{"compound": "bare Rh(111)", "system": "surface Rh atom (bonded to 9 Rh, and to Cl of the adsorbate; level with the adsorbate-free surface's top heavy atom; one of 6 alike) beside the adsorbed product of the step TiCl3* → TiCl2* + Cl* (earlier: TiCl4 dissociates at its bond to Cl), coverage 1.01 per nm²", "method": "r2SCAN on r2SCAN+rVV10 geometries", "remark": "the product may have lower forms", "Bader charge of Rh (ground state) [e]": 0.08, "Bader charge of Rh (with the core hole, counting its charge) [e]": -0.04, "range of the initial-state Rh 3d5/2 shifts over the like atoms (highest less lowest) [eV]": 0.07}
{"compound": "4H-SiC", "space_group": "P63mc, hexagonal", "system": "P_Si–Cl_C pair, 4H, q = 0, Cs symmetry", "method": "r2SCAN", "mean distance from P to 3 C neighbours (for the defect's P) [Å]": 1.810, "net spin moment [μB]": 0}
{"compound": "hydroxylated m-HfO2(001) surface at a bridging OH coverage of 7.6 nm⁻²", "system": "band of the bend of OH bonded to two Hf (the 3rd highest in wavenumber of 4 such; 2 modes per cell) at the reacting site before the step O-H* + (O)2HfCl2* → (O)3HfCl* + HCl (earlier: HfCl4 binds at O-H and loses Cl as HCl, then the grafted group loses Cl as HCl to another O-H; one surface proton had also moved), A_cell = 1.1 nm²", "method": "r2SCAN+rVV10", "remark": "such values missed their lab check in r2SCAN+rVV10", "harmonic wavenumber (intensity-weighted mean) [cm-1]": 715}
{"compound": "diffusion of niobium in bulk molybdenum", "method": "PBEsol", "remark": "the same calculation in r2SCAN missed its lab check", "activation energy including any defect formation [eV]": 4.26}
{"compound": "α-cristobalite SiO2(101) surface with 4.9 single silanol groups per nm²", "system": "band of the O-H stretch of hydrogen-bonded OH bonded to La and Si (one mode per cell) at the reacting site after the step La-O-H* + HfCl4 → La-O-HfCl3* + HCl (earlier: LaCp3 binds at O-H and loses Cp as CpH, then H2O replaces the grafted group's Cp with OH, releasing CpH (twice)), A_cell = 1.6 nm²", "method": "rev-vdW-DF2", "remark": "the product may have lower forms", "mean length of the stretching bonds [Å]": 1.011}
{"compound": "amorphous mixed oxide of indium, gallium and zinc in the atomic proportions 1:1:2", "system": "O atom (bonded to 1 In, 1 Ga and 1 Zn; 3.24 Å from the defect) at interstitial H (charge -1; as a hydroxyl; nearest metals Zn at 2.2 Å, In at 2.4 Å, Zn at 2.4 Å, Zn at 2.7 Å and Zn at 3.0 Å)", "method": "HSE06 on r2SCAN geometries", "remark": "such values missed their lab check; a learned potential made the glass; it may ionize in a larger cell; metals trap two of the electrons, and in HSE06 such forms are almost never as stable as charge +1; the sign means little, as η is near 1", "quadrupole coupling C_Q of ¹⁷O [MHz]": -4.58}
{"compound": "the reaction Ru(PhEt)(chd)(g) + 1/2 O2(g) → Ru(s) + PhEt(g) + C6H6(g) + H2O(g)", "system": "PhEt: ethylbenzene, chd: 1,3-cyclohexadiene", "method": "CCSD(T) with measured sublimation enthalpies", "reaction enthalpy at 298 K [eV]": -3.26}
{"compound": "diamond (C)", "system": "Mg_C–Al_C pair, charge +1, spin 1, about C3v symmetry, nucleus: C with 4 C at 1.51 to 1.55 Å, 1.51 Å from the atom with the most spin, mean of 6 alike", "method": "DD-PBE0 on HSE06 geometries", "isotropic ¹³C hyperfine coupling a [MHz]": -4.72, "axial ¹³C hyperfine coupling b (A∥ = a + 2b) [MHz]": 1.50, "net spin on the atom (in its Voronoi cell) [electrons]": 0.013}
{"compound": "nucleophilic cleavage of the Si–O bond in Si(OH)3-OH by aqueous F⁻", "system": "+1 explicit H2O, [etchant] = 1 M, associative route", "method": "PBE0-D3(BJ)/SMD//B3LYP-D4", "remark": "this method missed its lab check; with so few waters the separated reactants lie too high, so the etchant seems too reactive", "Gibbs energy of the reactant complex relative to the separated reactants (25 °C) [kJ/mol]": -18.5, "Gibbs energy of the first transition state relative to the separated reactants (Si-F forms, 25 °C) [kJ/mol]": 6.9, "Gibbs energy of the intermediate relative to the separated reactants (adduct, 25 °C) [kJ/mol]": -6.2, "Gibbs energy of the second transition state relative to the separated reactants (Si-O breaks and H transfer, 25 °C) [kJ/mol]": 43.3, "Gibbs energy of the product complex relative to the separated reactants (25 °C) [kJ/mol]": -5.9}
{"compound": "clean Si(001)-2×1, strained by +1.5% in its plane", "system": "reaction In (adatom) + Si (top layer) → In (top layer) + Si (adatom) (an adatom's exchange into the top layer), 2.44 nm² cell", "method": "rev-vdW-DF2//r2SCAN+rVV10", "remark": "not checked against measurements; its electronic state is in doubt", "reaction energy [eV]": 0.77}
{"compound": "InGaZnO4 (amorphous)", "system": "reaction Ga-O + H2O → Ga-OH + H-O of one molecule with one Ga-O bond, representative Ga–O bond of 1.84 Å, attacked Ga 4-coordinated by O, leaving O bonded to 2 Ga and 1 Zn at 115° and 122° to the bond, reactant complex with the molecule alongside", "method": "r2SCAN+rVV10", "remark": "a learned potential made the glass; other bonds change too", "Bader charge of the attacked Ga [e]": 1.88, "Bader charge of the leaving O [e]": -1.29, "Bader charge of the molecule's O [e]": -1.36, "Bader charge of the transferred H [e]": 0.65}
{"compound": "wurtzite AlN", "system": "Na_Al center, charge +1, spin 3/2, about C3v symmetry, nucleus: N with 3 Al at 1.86 Å and 1 Na at 2.22 Å, 3.49 Å from the atom with the most spin", "method": "DD-PBE0 on HSE06 geometries", "isotropic ¹⁴N hyperfine coupling a [MHz]": 4.22, "axial ¹⁴N hyperfine coupling b (A∥ = a + 2b) [MHz]": 4.74, "quadrupole coupling eQVzz/h of ¹⁴N [MHz]": 1.74, "net spin on the atom (in its Voronoi cell) [electrons]": 0.297}
{"compound": "tetragonal WSi2", "space_group": "I4/mmm, tetragonal", "system": "P hopping between interstitial positions, migration through the Si site with P kicking out its occupant, direction of minimum diffusivity, (001) in-plane", "method": "r2SCAN+rVV10 + harmonic transition-state theory on rescaled r2SCAN geometries and vibrations", "remark": "not checked against measurements; most of the impurity would be trapped at vacancies, so a measured diffusivity would be lower; reaching this path from the most stable site may cost more", "log10 of the diffusivity in m²/s (100 °C)": -27.3, "log10 of the diffusivity in m²/s (400 °C)": -18.0, "log10 of the diffusivity in m²/s (800 °C)": -13.7, "activation energy of diffusion (Arrhenius slope at 400 °C) [eV]": 1.55, "log10 of the diffusion prefactor D0 in m²/s (400 °C)": -6.4}
{"compound": "β-Si3N4(0001) surface bearing 6.0 OH and 6.0 NH per nm², with 1.3 HF per nm² adsorbed", "system": "A = 1.50 nm² per surface cell", "method": "r2SCAN+rVV10", "remark": "a rebuilt layer, which a real surface needn't reach; the starting surface has a lower form", "mean Bader charge (added H bonded to 1 N) [e]": 0.38, "mean H-N bond length (added H bonded to 1 N) [Å]": 1.014}
{"compound": "bare hexagonal La2O3(0001)", "system": "ordered monolayer of the phosphonic acid C12H27O3P (R-PO(OH)2 → RPO3H* + H*, R = dodecyl, H* on a surface anion), 2.99 molecules per nm², 2 per cell", "method": "rev-vdW-DF2", "remark": "not checked against measurements; protons moved, so the layer isn't quite the equation's product; includes a rearrangement of the surface", "reaction energy per molecule (from the uncoated surface and the gas, negative if favourable) [eV]": -4.45, "reaction energy per area (from the uncoated surface and the gas, negative if favourable) [eV/nm²]": -13.3}
{"compound": "Al(CH3)2Cl(a) → Al(CH3)2(a) + Cl(a) on Al-terminated Al3Ti(110) predosed to a coverage of 15.0 F atoms/nm²", "system": "lateral cell area: 1.4 nm²", "method": "optB88-vdW//rev-vdW-DF2", "remark": "the same calculation in rev-vdW-DF2 missed its lab check on clean surfaces' barriers; the layer has a lower arrangement that the search missed; the surface itself rearranges; the layer rearranges into a higher form than its reference, and a lower one may exist; may include a further rebuilding of the surface; any barrier to entering the layer is left out; only an estimate, as no saddle converged", "energy of the transition state relative to the gas-phase reactant [eV]": -1.33}